Simulation summary

* ZrSSe in P3m1, sheet, 4 layers: LDA (remark: doubtful) conduction band minimum below the vacuum level 5.51 eV
* TiHfCN in R-3m: PBEsol density of electronic states g(E) within roughly 0.2 eV on either side of the Fermi level 0.314 states/eV per atom
* ordered Sc0.5Al0.5N in R3m, (11-20)-oriented surface, 9.7 Å thick: LDA conduction band minimum below the vacuum level 2.46 eV
* ordered Sc0.75Al0.25N in I4/mmm, (100)-oriented surface, 8.8 Å thick: PBEsol average nearest-neighbor distance ⟨d_NN⟩ 2.099 angstrom, z_max − z_min of the slab's atomic positions 6.612 angstrom, shortest interatomic distance 2.022 angstrom
* PtNiCuAl3 in R3m, Pb substituting for Pt, 25% Pb: LDA density of electronic states g(E) within roughly 0.4 eV on either side of the Fermi level 0.474 states/eV per atom
* NaAlSi in P4/nmm, (100) surface, 8.1 Å film: LDA ionization energy 3.50 eV
* Li5PCl2 in P2/m, V_{Li}^× center (site 3 of 5), 32-atom cell, chemical potentials of the pure elements: LDA (remark: doubtful: it includes the strain energy of another functional's geometry) ΔE_f 1.92 eV
* RuCoGa2 in P4/mmm, (110)-oriented surface, 6.2 Å thick: MACE-MPA-0 (machine-learned potential) specific surface energy 1.54 J/m²
* Na2ClF in P4/mmm: PBEsol atomic volume 17.9 Å³/atom
* HfO2 in P4_2/nmc, (100)-oriented surface, 5.4 Å thick: PBE conduction band minimum below the vacuum level 2.21 eV [observed: HfO2 (phase not stated): electron affinity 2.7 eV]
* GaAl5AsP5 in Pmm2, Al_{P}^× center (next to 2 Al and 2 Ga), periodic cell with 24 atoms: PBE mean radial displacement of the defect's first coordination shell (positive outward) 0.139 angstrom, maximum change in position of a host atom 0.189 angstrom
* ScTaO4 in C2/c, neutral Sc vacancy, 24-atom cell, from the pure elements: SevenNet-0+D3(BJ) (machine-learned potential) ΔE_f 13.98 eV
* HfTi2N3 in I4/mmm, (110) surface, 6.5 Å film: PBEsol density of electronic states g(E) within roughly 0.2 eV on either side of the Fermi level 0.359 states/eV per atom
* Pd6GeSi2 in P31m: LAK density of electronic states g(E) within roughly 0.4 eV on either side of the Fermi level 0.227 states/eV per atom
* CrB-type BaPb in Cmcm, (001) surface, 14.4 Å film: RPBE+D3 (remark: doubtful: it includes the strain energy of another functional's geometry) specific surface energy 0.48 J/m²
* AuAlSb4O12 in P2/m: PBEsol density of electronic states g(E) within roughly 0.4 eV on either side of the Fermi level 0.098 states/eV per atom
* ordered Zn0.75Cd0.25O in Pm-3m: PBE atomic volume 11.2 Å³/atom
* BiSb3Se2Te4 in Cm, V_{Sb}^× center (site 1 of 3), 30-atom cell, chemical potentials of the pure elements: PBE+D3(BJ) ΔE_f 1.85 eV
* ordered Si0.5Ge0.25Sn0.25 in R3m, (11-20)-oriented surface, 4.1 Å film with H-terminated surfaces: r2SCAN ionization energy 5.15 eV
* Li2ZnSi3 in P3m1, (11-20)-oriented surface, 8.1 Å thick: PBE average nearest-neighbor distance ⟨d_NN⟩ 2.485 angstrom, z_max − z_min of the slab's atomic positions 6.524 angstrom, shortest interatomic distance 2.335 angstrom
* B1 InN, V_{In}^× center, 32-atom supercell, N-rich conditions: LDA (remark: doubtful: it includes the strain energy of another functional's geometry) ΔE_f 3.87 eV
* ordered FeS0.5Se0.5 in P4mm, sheet, N = 4 layers: rSCAN (remark: doubtful) work function φ 4.93 eV
* CsCl-type CsI, (110)-oriented surface, 6.6 Å thick: MACE-MPA-0 (machine-learned potential) specific surface energy 0.14 J/m²
* B3P2As in I-4m2, neutral B vacancy (next to 2 As and 2 P), 30-atom cell, from the pure elements: r2SCAN ΔE_f 3.51 eV
* CuNiSeTe in R3m: PBEsol lattice parameter a 3.650 angstrom, lattice constant c 17.76 angstrom, D_calc 7.992 g/cc, average nearest-neighbor distance ⟨d_NN⟩ 2.511 angstrom, shortest interatomic distance 2.462 angstrom
* BiSc3Se2TeS3, sheet: MACE-MPA-0 (machine-learned potential) mixing energy relative to isostructural BiSc3Se2Te4 and BiSc3Se2S4 sheets 2.827 meV atom⁻¹
* Ge3Si7 in Cm, Mg substituting for Si (site 2 of 7), 1 in 21: LDA net magnetic moment of the simulation cell (spin only) 0.000 μB, maximum local spin moment 0.000 μB
* cubic RuTe2, In_{Ru} center, 25% In doping: r²SCAN+rVV10 density of electronic states g(E) within roughly 0.4 eV on either side of the Fermi level 0.413 states/eV per atom
* TaWMo5P7 in P3m1, V_{Mo}^× center (site 4 of 5), 42-atom cell, chemical potentials of the pure elements: r2SCAN (remark: doubtful: it includes the strain energy of another functional's geometry) ΔE_f 2.52 eV
* AlN in F-43m, (110)-oriented surface, 9.3 Å thick: PBEsol specific surface energy 2.42 J/m²
* Cu2Sb-type MnAlGe in P4/nmm, (100) surface, 7.7 Å film: PBEsol work function φ 4.63 eV
* AuCuAl4 in Cmme: PBEsol atomic volume 16.1 Å³/atom